Calculated properties

Within harmonic transition-state theory on r²SCAN+rVV10//rev-vdW-DF2, the reaction N2H4* → NH2NH* + H* on Mo(110) precovered with 1.7 (CH3)3CN per nm² (1.75 nm² cell) (remark: the same calculation in rev-vdW-DF2 missed its lab check on clean surfaces' barriers) is found to have a log10 of the forward rate constant in s⁻¹ (200 °C) of 8.8, a log10 of the forward rate constant in s⁻¹ (300 °C) of 9.5, a log10 of the forward rate constant in s⁻¹ (400 °C) of 10.0 and a log10 of the backward rate constant in s⁻¹ (300 °C, per site at unit coverages) of -3.8.

The reaction B2H6 → H* + B2H5* (dissociative adsorption) on bare Ir(111) (1.02 nm² cell) was studied in r²SCAN+rVV10 (remark: this method missed its lab check on barriers; no saddle was found), where its activation barrier (from the start of the path) equals 0.00 eV.

B on C's site next to a vacancy of C in C (Fd-3m) (in the lowest form on its migration path) was studied in hybrid DFT (HSE06) (remark: the pair may not be bound; the same calculation in r2SCAN missed its lab check), where its relaxation volume (charge -2, Fermi level at the valence band top) equals 1.0 Å³ and its relaxation volume (charge -2, Fermi level at the conduction band bottom) equals -0.7 Å³.

Within DFT (r2SCAN), a free-standing 0.76 nm thick (100) film of Rh (Fm-3m) (4 atomic layers, with 6.9 Cl atoms/nm² adsorbed in an ordered layer on the top face, 300 K, current along [001]) (remark: not checked against measurements; for the clean film: magnetic here, unlike the bulk, perhaps spuriously; for the clean film: functionals differ widely on its moments) is found to have a ratio to the clean film's ballistic conductance (along the same crystal direction) of 0.862.

wurtzite Al0.75Sc0.25N co-doped with Zn (2.08% of cation sites) and Si (2.08% of cation sites) (unstressed single-domain crystal, disorder represented by a single Al34Sc12SiZnN48 quasirandom cell) was studied in hybrid DFT (HSE06) (remark: the same calculation in r2SCAN+rVV10 missed its lab check), where its piezoelectric constant d33 equals 13.7 pm/V, its piezoelectric constant d31 equals -5.1 pm/V, its piezoelectric constant d15 equals -2.7 pm/V and its piezoelectric constant d33,f of a clamped film (along c) equals 8.51 pm/V.

one Ti atom on free-standing monolayer 1T-HfS2 with one S vacancy in the upper face (at the transition state for passing through) was studied in r²SCAN+rVV10, where its deformation energy of the sheet equals 4.06 eV.

A C atom (bonded to H, N and C, and to 2 W of the surface) of intact adsorbed pyridine on W(110) (clean surface) (0.88 nm⁻² coverage) was studied in PBEsol ΔSCF on r²SCAN+rVV10 geometries (remark: not checked against measurements), where its core-level C 1s binding-energy shift (relative to C bonded to H, N and C in gaseous pyridine, after adding the adsorbate-free surface's work function) equals -1.13 eV.

interstitial O in amorphous In-Ga-Zn oxide (In:Ga:Zn = 2:1:3) (at a site where it rests at charge 0 as a peroxide ion, with O bonded to Zn at 2.14 Å, In at 2.27 Å, In at 2.34 Å, and O bonded to Zn at 2.06 Å, Zn at 2.07 Å, Ga at 2.23 Å) was studied in HISS (remark: a learned potential made the glass; not checked against measurements, and a related check on crystals missed; one site in one model; includes a lasting rearrangement of the glass), where its transition level below conduction band (0/-2) equals 0.62 eV and its transition level above valence band (0/-2) equals 2.52 eV.

The (111) intrinsic stacking fault in Ag (Fm-3m, #225) (short supercell) was studied in PBEsol on r²SCAN geometries (remark: the same calculation in r2SCAN missed its lab check on alloys), where its fault energy equals 21.2 mJ/m².

Within hybrid DFT (HSE06), tetragonal WSi2 (I4/mmm) (r2SCAN structure) is found to have a mean Fermi velocity of 8.69 ×10⁵ m/s.

Within HSE06 ΔSCF on r²SCAN geometries, an O atom (neighbours Zn at 1.93 Å (which has 5 O), Zn at 1.98 Å (4 O), Zn at 2.01 Å (4 O), In at 2.25 Å (6 O)) in amorphous indium-zinc oxide (1:1 In:Zn) (pristine, quenched model 3) (remark: not checked against measurements; a learned potential made the glass) is found to have a core-level O 1s binding-energy shift (relative to its element's mean in the defect-free film) of -0.13 eV.

Within transition-state theory on rev-vdW-DF2//r²SCAN+rVV10, the reaction [CH3O]* + Ru(EtCp)(dmpd) → dmpd* + [CH3O]Ru(EtCp) (Ru(EtCp)(dmpd) = (2,4-dimethylpentadienyl)(ethylcyclopentadienyl)ruthenium) at a full inhibitor layer of trimethoxy(propyl)silane (bound by Si(nPr)(OMe)3 → SiC5H13O2* + CH3O*; 1.7 per nm²), less one molecule per cell, on bare TiN(100) (1.78 nm² cell, gas at 10 Pa) (remark: not checked against measurements; from a constrained structure, not a true saddle; its electronic state is in doubt; with estimated vibrations) is found to have a Arrhenius activation energy of the reaction from the adsorbed state (250 °C) of 2.29 eV, a log10 of the rate constant of the reaction from the adsorbed state in s⁻¹ (250 °C) of -8.6 and a log10 of the reaction probability per collision (250 °C) of -21.0.

Cd on the Si site (CdSi) in quartz (SiO2) (P3221, #154) (lowest-energy configuration for each charge state) was studied in HSEsol (remark: a doubtful state; depends on the cell's size; not checked against measurements), where its relaxation volume (charge 0) equals -4.4 Å³, its slope of the formation energy with tensile biaxial strain in the (001) plane (charge 0) equals 63 meV/%, its slope of the formation energy with tensile strain under uniaxial stress along [100] (charge 0, minimum over orientations) equals -80 meV/% and its slope of the formation energy with tensile strain under uniaxial stress along [100] (charge 0, maximum over orientations) equals 174 meV/%.

Pt on Ga's site in wurtzite GaN (P63mc) (in its lowest form at each charge) was studied in DD-r²SCAN (remark: not checked against measurements), where its lowest principal value of the elastic dipole (positive if it expands the crystal) (charge -1, Fermi level at the valence band top) equals 4.9 eV, its middle principal value of the elastic dipole (positive if it expands the crystal) (charge -1, Fermi level at the valence band top) equals 4.9 eV and its highest principal value of the elastic dipole (positive if it expands the crystal) (charge -1, Fermi level at the valence band top) equals 16.1 eV.

An O atom (bonded to 2 Si at 1.61 to 1.62 Å with an angle of 170°; 2.3 Å from the defect's centre; 2.1 Å into the amorphous SiO2 from the interface) at an O vacancy (charge 0; 0.2 Å into the amorphous SiO2 from the interface) in a stack of SiO2/Si(001) (model 2) was studied in PBEsol ΔSCF on HSE06 geometries (remark: atoms' shifts narrowly missed their lab check; one small model of the interface), where its core-level O 1s binding-energy shift (relative to the mean line inside the amorphous SiO2 without the defect) equals -0.49 eV, its initial-state part of the O 1s shift (relative to the mean line inside the amorphous SiO2 without the defect) equals 0.11 eV and its final-state (screening) part of the O 1s shift (relative to the mean line inside the amorphous SiO2 without the defect) equals -0.60 eV.

Sr-substituted m-phase HfO2 (P21/c) with a Sr cation fraction of 9.38% and a compensating O-vacancy fraction of 4.69% (fully relaxed Hf29Sr3O61 supercell, one special quasi-random structure) was studied in HSE06 on r²SCAN+rVV10 geometries (remark: not checked against measurements; the polar phase is strongly distorted), where its highest filled level relative to the polar Pca21 phase's (aligned at the anions) equals -0.17 eV and its lowest empty level relative to the polar Pca21 phase's (aligned at the anions) equals -0.43 eV.

wurtzite GaN co-doped with Mg (25% of cation sites) and Ge (25% of cation sites) (fully relaxed Ga24Mg12Ge12N48 supercell, one special quasi-random structure) was studied in hybrid DFT (HSE06) (remark: not checked against measurements), where its electromechanical coupling kt² equals 2.8 %.

The reaction Ti-O + HF → Ti-F + H-O of one molecule with one Ti-O bond in TiO2 glass (at a typical 1.95 Å bond making Ti–O–Ti angles of 107° and 135°, target Ti bonded to 6 O, leaving O to 3 Ti) was studied in r²SCAN on r²SCAN+rVV10 geometries (remark: the same calculation in r2SCAN+rVV10 missed its lab check on reaction energies; a learned potential made the glass; other bonds change too; the search is unsure in glasses with a metal; the molecule splits at another bond first; the attacked bond doesn't fully break), where its reaction energy (from the free gas and the empty glass, negative if favourable) equals 0.22 eV.

P63mc 4H-SiC with 1.56% substitution of Si by Sb (7.6×10²⁰ cm⁻³) (neutral dopants periodically arranged on hexagonal sites (4 C neighbors, symmetry 3m), undoped lattice constants from r2SCAN, SOC omitted) was studied in TASK on r²SCAN geometries (remark: not checked against measurements; another form is close in energy, and other methods may prefer it), where its number of free electrons per dopant equals 1.

An O atom (bonded to 2 In and 2 Zn; 3.01 Å from the defect) at interstitial H (charge -1; as a hydroxyl; nearest metals In at 2.2 Å, Zn at 2.4 Å, Zn at 2.5 Å, In at 2.5 Å and In at 2.9 Å) in amorphous multicomponent oxide with In, Ga and Zn cations in a mole ratio of 5:1:6 was studied in DFT (r2SCAN) (remark: not checked against measurements; a learned potential made the glass; metals trap two of the electrons, and in HSE06 such forms are almost never as stable as charge +1; includes a lasting rearrangement of the glass; without the cell's charged background, about 0.2 eV higher per unit of positive charge; with the core hole its sign may differ), where its initial-state O 1s binding-energy shift (relative to its element's mean in the defect-free film) equals -0.08 eV and its initial-state O 1s binding-energy shift (relative to the same atom without the defect) equals 0.18 eV.

Within PBEsol ΔSCF on r²SCAN+rVV10 geometries, an N atom (in C9H24HfN3; bonded to 2 C and Hf, and to In of the surface) of the adsorbed product of the step O-H* + Hf(NEtMe)4 → O-Hf(NEtMe)3* + HNEtMe on hydroxylated (111) surface of bixbyite-type In2O3 with a bridging OH coverage of 3.4 nm⁻² (0.56 nm⁻² coverage) (remark: not checked against measurements; the product may have lower forms) is found to have a core-level N 1s binding-energy shift (relative to N bonded to 2 C and Hf in gaseous Hf(NEtMe)4) of -0.70 eV.

solid W(C11H11)(allyl)(CO)2 (C11H11 has SMILES Cc1ccc(C)[c-]2cccc12) (molecular crystal, space group P21/c, 4 formula units per primitive cell, hypothetical packing copied from the Mo analogue) was studied in r²SCAN+rVV10//rev-vdW-DF2 (remark: the same calculation in rev-vdW-DF2 missed its lab check on differences between like compounds), where its static sublimation energy (no vibrations) equals 127.7 kJ/mol and its sublimation enthalpy at 298 K (estimated as the static energy minus 2RT) equals 122.8 kJ/mol.

the reaction Ti(CH3C(CH2)CH3)(N(CH3)2)2Cl* → Ti(N(CH3)2)2Cl* + CH3C(CH2)CH3* on Al-terminated γ-TiAl(110) was studied in r²SCAN+rVV10//rev-vdW-DF2 (remark: the same calculation in rev-vdW-DF2 missed its lab check; the program warned about an electronic state; the slab's lower magnetic state isn't used), where its activation barrier from the adsorbed reactant equals 0.65 eV.

Within RPBE//r²SCAN+rVV10, the reaction CH3* + H* → CH4(g) (recombinative desorption) at two neighbouring atoms of a step's edge (C-CH3 and C-H) on bilayer-stepped 4H-SiC(0001), otherwise H-saturated (in-plane supercell area 2.62 nm²) (remark: not checked against measurements) is found to have a reaction energy (to the separated products) of 2.39 eV.

Within optB88-vdW on rev-vdW-DF2 geometries, an ordered monolayer of the phosphonic acid C8H19O3P (R-PO(OH)2 → RPO3H* + ½ H2, R = octyl) on unmodified cobalt (0001) (grafting density 4.76 molecules/nm², 1 per simulation cell) (remark: not checked against measurements; noisy by about 0.05 eV) is found to have a work function of the uncoated surface of 5.24 eV.

Within optB88-vdW//r²SCAN+rVV10, the reaction Ru(EtCp)2 → C14H17Ru* + H* (by C-H scission; Ru(EtCp)2 = bis(ethylcyclopentadienyl)ruthenium) at a full inhibitor layer of 3-hexyne (bound by hexyne → C6H9* + ½ H2; 2.7 per nm²), less one molecule per cell, on bare Cu(111) slab (in-plane cell area 1.48 nm²) (remark: not checked against measurements; the inhibitors move aside, over an unknown barrier) is found to have a transition-state energy (relative to the separated reactants) of 0.69 eV, an activation barrier (from the adsorbed state) of 1.88 eV, a shift of the transition-state energy by the inhibitor (inhibited less uninhibited surface, each at its best site) of 0.52 eV and a reaction energy (from the separated reactants to the adsorbed products) of -0.15 eV.

Within HSE06 on r²SCAN geometries, an H atom (neighbours Ga at 1.64 Å (which has 3 O), Ga at 1.85 Å (3 O); nearest O at 2.71 and 2.76 Å) at an O vacancy holding two H (charge 0; as two H on metals; the missing O was bonded to 2 Ga and 1 Zn; nearest metals Ga at 1.7 Å, Ga at 1.9 Å, Zn at 3.4 Å, In at 3.9 Å and Ga at 4.1 Å) in amorphous InGaZnO4 of low density (5.24 g/cm³) (remark: such values missed their lab check, which had only other elements; a learned potential made the glass) is found to have a quadrupole coupling C_Q of ²H of 0.087 MHz and a field-gradient asymmetry η of 0.10.

Within r²SCAN molecular dynamics, one impact of a neutral 50 eV Ar atom on restructured model of amorphous Si3N4 containing NH2 and NH (target at 0 K, bombarded at normal incidence, line of incidence 1.12 Å from N (4.2 Å below the surface) and 0.41 Å from Si (5.2 Å below), depth zero at the highest host atom, negative on the vacuum side) (remark: one trajectory, not a mean; a learned potential made the glass) is found to have a kinetic energy of the slab (at 26.2 fs) of 0.65 eV, a kinetic energy of the slab (at 31 fs) of 5.13 eV, a kinetic energy of the slab (at 36.7 fs) of 14.05 eV, a kinetic energy of the slab (at 59.3 fs) of 15.53 eV, a kinetic energy of the slab (at 186.7 fs) of 10.18 eV and a kinetic energy of the slab (at 312.6 fs) of 8.41 eV.

Within RPBE on rescaled r²SCAN geometries, a freestanding (110) thin film (t = 1.84 nm) of CuAl2 (I4/mcm, #140) (17 atomic planes, both surfaces truncated at the Al plane 1.35 Å above the next Al plane, ordered array of 4.9 O adatoms per nm² on the upper surface, current in the [1-1-1] direction at 300 K) (remark: not checked against measurements) is found to have a ballistic conductance per width of 13.8 G₀/nm, a ballistic conductance per cross-sectional area of 0.572 ×10¹⁵ S/m², a ratio to the bulk's ballistic conductance per area of 0.589, a ratio to the bulk's conductivity (at the same constant relaxation time) of 0.385 and a ratio to the clean film's ballistic conductance (along the same crystal direction) of 0.711.

Ti on Zn's site with added H near the interface of amorphous HfO2 on amorphous InGaZn4O7 (2.0 Å into the amorphous InGaZn4O7 from interface 1) was studied in DFT (r2SCAN) (remark: one site in one model; this method missed its lab check), where its O-H bond length (charge state +3) equals 1.000 Å, its harmonic O-H stretch wavenumber (charge state +3) equals 3004 cm-1, its anharmonic O-H stretch wavenumber (charge state +3) equals 2581 cm-1, its harmonic O-D stretch wavenumber (charge state +3) equals 2187 cm-1 and its anharmonic O-D stretch wavenumber (charge state +3) equals 1970 cm-1.

near-interface Sn_In plus H in an a-HfO2/a-In2O3 stack (in the amorphous In2O3, 3.0 Å away from interface 1) was studied in hybrid DFT (HSE06) (remark: one site in one model; not checked against measurements), where its binding energy (positive if bound) relative to a free H atom (Fermi level at the CBM of amorphous In2O3) equals 3.62 eV.

Within ωB97X-D3(BJ), gaseous TiCl4(AsH3)⁺ (doublet, cation of: (arsine)tetrachlorotitanium) is found to have a shortest Ti-Cl distance (center to ligand) of 2.115 Å, a longest Ti-Cl distance (center to ligand) of 2.177 Å, a Ti-As distance of 3.103 Å, a smallest As-Ti-Cl angle of 69 degrees, a largest As-Ti-Cl angle of 180 degrees and a smallest Cl-Ti-Cl angle of 108 degrees.